Calculated properties

At the GGA-PBEsol level, a neutral O interstitial in Pb2SeTe (space group R-3m) (28-atom cell) shows a maximum change in position of a host atom of 0.665 Å.
At the GGA-PBEsol level, neutral interstitial H (H_i) in alpha-Ta2C (space group P-3m1, trigonal) (supercell of 27 atoms) shows a maximum change in position of a host atom of 0.071 Å.
According to GGA-PBE, neutral interstitial N (N_i) in AlB2-type TaB2 (space group P6/mmm, hexagonal) (+0.75% biaxial strain in the (0001) plane, 24-atom supercell) has a maximum change in position of a host atom of 0.298 Å.
At the GGA-PBEsol level, the neutral N self-interstitial (N_i) in HfTiN2 (space group P4/mmm, tetragonal) (supercell of 32 atoms) shows a maximum change in position of a host atom of 0.672 Å.
At the GGA-PBEsol level, the neutral S self-interstitial (S_i) in Cd2TeS (space group P-4m2, tetragonal) (supercell of 32 atoms) shows a maximum change in position of a host atom of 1.088 Å.
At the GGA-PBE level, a neutral Ge interstitial in Si5GeN8 (space group Pm) (28-atom cell) shows a maximum change in position of a host atom of 0.244 Å.
According to GGA-PBE, neutral interstitial C (C_i) in FeB-type ZrSi (supercell of 32 atoms) has a maximum change in position of a host atom of 0.200 Å.
According to GGA-PBEsol, neutral interstitial Li (Li_i) in Al2Ga2PSb3 (space group Amm2, orthorhombic) (supercell of 32 atoms) has a maximum change in position of a host atom of 0.125 Å.